First-principles data

SnBi$_3$O$_7$ (No. 20) by r2SCAN → ρ$_{calc}$ 8.85 g/cm³
Y$_{10}$Ge$_3$As$_3$ (No. 189) by r2SCAN → Y 4d partial density of states at the Fermi level per eV per Y atom 0.81, Ge 4s partial density of states at the Fermi level per eV per Ge atom 0.005, Ge 4p partial density of states at the Fermi level per eV per Ge atom 0.078, As 4s partial density of states at the Fermi level per eV per As atom 0.005, As 4p partial density of states at the Fermi level per eV per As atom 0.055
WMo (Cmmm) by r2SCAN → bare conduction-electron plasma energy E$_p$ 7.94 eV, minimum unscreened plasma energy over polarizations 7.88 eV, lowest-energy plasmon 10.78 eV, total solar absorptance of an opaque surface 36 %, daylight transmittance of a 10 nm film 15 %, width of the hyperbolic frequency range 0.00 eV
FeGaAl (Pmmm) by r2SCAN → absorption cross section per particle volume (C$_{abs}$/V) for a small sphere immersed in water, 400 to 700 nm 14 μm²/μm³, absorption cross section per particle volume (C$_{abs}$/V) for a small sphere immersed in water, 700 to 1350 nm 5.0 μm²/μm³
Ca4AsS2Br (I4/mmm) by r²SCAN+rVV10 → Br 4p PDOS per atom integrated over occupied states 5.7, centroid of the occupied Br 4p PDOS (E$_{VBM}$ = 0) -5.14 eV
RhCuAg (P4/nmm) by r2SCAN → density of electronic states at ε$_F$ 0.60 per eV per atom
RbCu$_2$(CN)$_3$·H$_2$O (No. 14) by HSE06 → calculated energy gap 3.68 eV
PdFe$_4$W (No. 216) by r2SCAN → W 5d PDOS per atom integrated over occupied states 5.0, occupied W 5d band center relative to the Fermi level -2.84 eV, Fe 3d PDOS per atom integrated over occupied states 6.8, occupied Fe 3d band center relative to the Fermi level -2.67 eV, Pd 4d PDOS per atom integrated over occupied states 9.2, occupied Pd 4d band center relative to the Fermi level -3.63 eV
Ba$_3$CrB$_3$O$_9$ (No. 148) by r²SCAN+U → Ba 5p PDOS per atom integrated over occupied states 5.9, centroid of the occupied Ba 5p PDOS (E$_{VBM}$ = 0) -11.06 eV, Cr 3d PDOS per atom integrated over occupied states 4.1, centroid of the occupied Cr 3d PDOS (E$_{VBM}$ = 0) -2.02 eV, B 2p PDOS per atom integrated over occupied states 1.1, centroid of the occupied B 2p PDOS (E$_{VBM}$ = 0) -4.71 eV
SrLaCuTe3 (Pnma) by r²SCAN+rVV10 → hole effective mass along [001] 0.80 m_0, hole effective mass along b 0.88 m_0, a-axis hole mass m$_h$,a 1.3 m_0
cubic perovskite SRO by r2SCAN → absorption cross section per particle volume (C$_{abs}$/V) for a small sphere immersed in water, 400 to 700 nm 5.8 μm²/μm³, absorption cross section per particle volume (C$_{abs}$/V) for a small sphere immersed in water, 700 to 1350 nm 32 μm²/μm³
alluaudite-type AgMn$_3$H$_2$As$_3$O$_{12}$ by r²SCAN+U → Bader volume averaged over Ag sites 19.2 Å^3, Bader volume averaged over Mn sites 10.2 Å^3, Bader volume averaged over H sites 1.3 Å^3, Bader volume averaged over As sites 7.6 Å^3, Bader volume averaged over O sites 14.5 Å^3
HfZrCCl2 (P3m1) by r²SCAN+rVV10 → electronic density of states N(E$_F$) with SO coupling 0.25 per eV per atom, cohesive energy including spin-orbit coupling 6.26 eV/atom
MnMg$_4$Te$_5$ (No. 82) by r²SCAN+rVV10 → electron mass m* in the basal (ab) plane 1.5 m_0, electron effective mass along c 2.0 m_0
ZnCu$_2$PtTi (No. 11) by r2SCAN → Ti 3d PDOS per atom integrated over occupied states 3.1, occupied Ti 3d band center relative to the Fermi level -2.44 eV, Pt 5d PDOS per atom integrated over occupied states 9.1, occupied Pt 5d band center relative to the Fermi level -4.16 eV, Cu 3d PDOS per atom integrated over occupied states 9.7, occupied Cu 3d band center relative to the Fermi level -3.23 eV
Al$_2$PdRhLa (No. 129) by r2SCAN → colour parameter L* 80, CIELAB a* 0.00, color parameter b* 9, chroma (C*$_{ab}$) 9
Pd$_2$IrHf (No. 123) by r2SCAN → ρλ product along the least favorable axis 14.6 ×10⁻¹⁶ Ω m²
In$_4$Rh$_2$YCa (No. 38) by r2SCAN → atomic volume 21.9 Å³/atom
Ni$_3$Co$_{13}$ (No. 38) by r2SCAN → Co 3d PDOS per atom integrated over occupied states 7.8, occupied Co 3d band center relative to the Fermi level -2.80 eV, Ni 3d PDOS per atom integrated over occupied states 8.8, occupied Ni 3d band center relative to the Fermi level -2.50 eV
BeLiB$_{14}$ (No. 74) by r2SCAN → λ$_{dip}$ (reflectance) 590 nm, R$_{min}$ at the reflectivity dip 14 %
Au$_6$Ba$_{14}$N$_3$ (No. 156) by r2SCAN → electron population outside the atomic regions per formula unit 0.22
beta-CuRbC$_2$ by r2SCAN → calculated energy gap 1.95 eV
Cs2AgVBr6 (Fm-3m) by r²SCAN+U+rVV10 → m$_e$* 45.00 m_0
PtMnSc$_2$C (No. 123) by r2SCAN → ρλ product along the least favorable axis 20.5 ×10⁻¹⁶ Ω m²
In$_4$KBr$_5$ (No. 87) by r²SCAN+rVV10 → atomic volume 35.1 Å³/atom
V4MnIr5 (P4/mmm) by r2SCAN → V 3d PDOS per atom integrated over occupied states 3.8, occupied V 3d band center relative to the Fermi level -2.19 eV, Mn 3d PDOS per atom integrated over occupied states 5.5, occupied Mn 3d band center relative to the Fermi level -3.01 eV, Ir 5d PDOS per atom integrated over occupied states 7.9, occupied Ir 5d band center relative to the Fermi level -3.49 eV
Ag$_2$ScSr (No. 123) by r2SCAN → shortest Sc–Ag bond length 2.94 Å, shortest Sr–Ag bond length 3.41 Å
Cu$_2$AgF$_8$ (No. 23) by r2SCAN → m$_e$* 4.00 m_0
GaNi$_4$La$_2$As$_3$ (No. 115) by r2SCAN → bare conduction-electron plasma energy E$_p$ 3.91 eV, minimum unscreened plasma energy over polarizations 3.06 eV, lowest-energy plasmon 15.43 eV, total solar absorptance of an opaque surface 48 %, daylight transmittance of a 10 nm film 33 %, width of the hyperbolic frequency range 0.00 eV
GaZnFrF$_6$ (No. 74) by r2SCAN → energy separation between the two highest valence bands 0.70 eV
SnCu$_3$Pd$_{12}$ (No. 123), 119Sn Mössbauer resonance by r2SCAN → chemical isomer shift of tin relative to SnO$_2$ or CaSnO$_3$ 1.52 mm/s, Sn quadrupole splitting 0.12 mm/s, V$_{zz}$ at the Sn nucleus -1.45 ×10²¹ V/m², tin electric field gradient (EFG) asymmetry parameter 0.00
Sr2Pt3Zn6 (P-62m) by r2SCAN → ρλ product along the least favorable axis 16.3 ×10⁻¹⁶ Ω m²